CAM-B3LYP predicts that HgMg$_3$Te$_4$ in No. 38 has a calculated band-gap energy of 4.24 eV. PET-MAD-S 1.6 (machine-learned potential) predicts that AsCd$_2$Ge$_2$P$_3$ in No. 5 has a mean atomic volume of 23.1 Å³/atom. HISS predicts that BiClI$_5$In$_2$K in No. 1 (remark: without LO-TO splitting) has an ω$_{max}$(Γ) of 190 cm^-1. PET-OMAD-S (machine-learned potential) gives calcium selenide (CaSe) in No. 216 a mean atomic volume of 34.4 Å³/atom. DFT-r2SCAN predicts that AsGe$_2$P$_2$SbZn$_2$ in No. 1 (+1.6% biaxial strain parallel to (001)) has a lowest zone-center optical phonon frequency (negative if imaginary) of 77.38 cm^-1. DFT-r2SCAN gives CdMg$_4$S$_2$Te$_3$ in No. 8 (remark: doubtful) a hole eff. mass (directional harmonic avg.) of 0.668 mₑ. DFT-r2SCAN predicts that C15 NbCr2 in Fd-3m (+1.5% biaxial strain in the (001) plane) has a mean density of states in a window of roughly ±0.2 eV centred on E$_F$ of 0.968 states/eV per atom, a ΔE vs. the undeformed cell of 3.919 meV/atom and an average in-plane stress (tensile positive) of 2.959 GPa. SevenNet-l3i5 (machine-learned potential) gives V4NiPd in Cmmm a mean atomic volume of 13.3 Å³/atom. DFT-r2SCAN predicts that FrLiSeTeZn in No. 20 has a calculated band-gap energy of 2.06 eV. PET-MAD-S 1.6 (machine-learned potential) predicts that Au$_3$B$_2$Ba in No. 191 has a ΔH$_f$ of 0.14 eV atom⁻¹. DFT-PBEsol gives Se$_3$Te$_4$Zn$_7$ in No. 160 a mean atomic volume of 25.5 Å³/atom. MS2 predicts that iridium (Ir) in No. 166 has a mean density of states in a window of roughly ±0.2 eV centred on E$_F$ of 1.020 states/eV per atom and a mean Fermi velocity ⟨v$_F$⟩ of 5.534 10⁵ m/s. PET-OMAD-S (machine-learned potential) gives MgSr$_2$Zn in No. 99 a mean atomic volume of 32.2 Å³/atom. DFT-PBEsol predicts that TiNbSiC in P-6m2 (on the lattice of TiNbGaC) has a phonon-limited basal-plane resistivity at 300 K of 20.49 uOhm cm, a c-axis resistivity due to electron-phonon scattering at 300 K of 48.90 uOhm cm, an electron-phonon coupling strength λ of 0.480 and an average distance an electron travels between collisions at 300 K of 5.485 nm. DFT-r2SCAN predicts that CdS$_7$Zn$_6$ in No. 160 has an effective mass of electrons of 0.20 mₑ. HSE06+D3(BJ) gives Te$_4$TiZr in No. 10 (remark: without LO-TO splitting) an ω$_{max}$(Γ) of 285 cm^-1. DFT-PBEsol gives Cd$_2$SnTi in No. 123 a bulk resistivity at room temperature of 14.8 uOhm cm. DFT-r2SCAN gives Y2HfO5 in C2/c a ΔH$_f$ of -3.82 eV atom⁻¹. DFT-PBEsol predicts that AlBa$_2$O$_5$Sc in No. 74 has a ΔH$_f$ of -3.17 eV atom⁻¹. When MnNi3 (Pm-3m) is measured, the ordered moment is 3.2 μB (for Mn, ordered alloy). optB88-vdW predicts that Cu3Au-type MnNi$_3$ has a mean density of states in a window of roughly ±0.2 eV centred on E$_F$ of 1.090 states/eV per atom, a mean Fermi velocity ⟨v$_F$⟩ of 2.460 10⁵ m/s, a spin polarization around the Fermi energy of 4.73 % and a maximum local spin moment of 3.169 μB. DFT-PBEsol predicts that Fe$_6$SiZn in No. 123 (remark: doubtful: it relaxed to a cell whose proportions differ from the given one's by over 8%) has a mean density of states in a window of roughly ±0.2 eV centred on E$_F$ of 0.835 states/eV per atom, a spin polarization around the Fermi energy of -23.87 % and a maximum local spin moment of 2.490 μB. HSE06+D3(BJ) predicts that PtSSe$_3$Zr in No. 6 (constrained to the TiPtSSe$_3$ lattice) has a calculated band-gap energy of 0.18 eV. DFT (LDA) gives Cl$_5$FO$_2$W$_2$ in No. 12 (remark: doubtful: it includes the strain energy of another functional's geometry) a mixing enthalpy with respect to Cmcm WOF$_3$ and Cmcm WOCl$_3$ of -30.32 meV/atom. DFT-PBEsol predicts that Ge$_2$La$_2$NbTi in No. 115 (+2% biaxial strain parallel to (001)) (remark: without LO-TO splitting) has an ω$_{max}$(Γ) of 243 cm^-1. DFT-PBEsol gives B$_3$Ir$_2$ in No. 194 a bulk resistivity at room temperature of 44.1 uOhm cm. vdW-DF3-opt1 predicts that AgPd in No. 187 has a mean atomic volume of 15.8 Å³/atom. HSEsol predicts that AuNi$_4$ in No. 166 (at 2 GPa) (remark: doubtful: the cell isn't fully relaxed) has a calculated band-gap energy of 0.00 eV. r2SCAN-L gives Sn2PbTe3 in P6322 a mean atomic volume of 34.0 Å³/atom. r2SCANh predicts that In3P2As in C222 has a mean atomic volume of 26.4 Å³/atom. HISS predicts that Li$_2$NaRh$_3$Sn$_3$Zr$_3$ in No. 44 has a calculated band-gap energy of 1.75 eV. GW (G₀W₀@r2SCAN) predicts that Au$_2$CaSSiTe$_3$ in No. 8 has a calculated band-gap energy of 1.36 eV. DFT-HSE06 gives In4AlP3Sb2 in Imm2 (at 8 GPa) a calculated band-gap energy of 1.09 eV.